First-principles data

With HSE06 hybrid DFT, we obtain for the (001) MoW₅V₆ surface (Immm) (12.9 Å film) a work function of 4.95 eV.
Calculations on AlZn₂Mg₂ (P4/mbm) with HSEsol yield a density of states within about 0.2 eV of the Fermi level of 0.324 states/eV per atom.
With BEEF-vdW, we obtain for a nanosheet of Ta₂Hf₃Se₁₀ (C2/m) (1 layer) a work function of 5.40 eV.
Calculations on Co on the Ni site (CoNi) in In₅CuNi₆ (P-6m2) (1 in 18) with HSE06 hybrid DFT yield a substitution energy of 1.40 eV.
Calculations on Sn₂Cu (Fm-3m) with PET-OMat-S (machine-learned potential) yield a bulk modulus of 66 GPa.
With DFT (PBEsol), we obtain for the (110) Ru₃Ta₂ surface (I4/mmm) (6.7 Å film) a density of states within about 0.2 eV of the Fermi level of 1.191 states/eV per atom.
With DFT (PBEsol), we obtain for the (010) surface of Ag2Cu3In (Cm) (6.1 Å film) a surface energy of 1.14 J/m².
Calculations on the (0001) surface of NpI3 (P63/m) (6.8 Å film) with PBEsol+SOC (remark: not the ground state) yield a surface energy of 0.29 J/m².
Calculations on Cl on the Se site (ClSe) (site 7 of 8) in ordered Hf₀.₂₅Zr₀.₅Ti₀.₂₅Se₂ (P3m1) (1 in 32) with rVV10 yield a density of states within about 0.4 eV of the Fermi level of 0.318 states/eV per atom.
Calculations on SnGe₃Si₃C (Pm) with r2SCAN meta-GGA yield a density of 4.466 g/cm³, a mean distance to the nearest neighbour of 2.238 Å, a lattice constant a of 6.665 Å, a lattice constant b of 3.837 Å, a lattice constant c of 12.78 Å and a β of the conventional cell of 99.88 °.
Calculations on the (100) AlNi₅Pt₆ surface (C2/m) (6.5 Å film) with r2SCAN meta-GGA yield a density of states within about 0.2 eV of the Fermi level of 0.892 states/eV per atom, a spin polarisation near the Fermi level of -52.16 % and a largest spin moment on one atom of 1.073 μB.
With rev-vdW-DF2, we obtain for a nanosheet of In₂SSeTe (Cm) (1 layer) (remark: doubtful) a work function of 4.98 eV.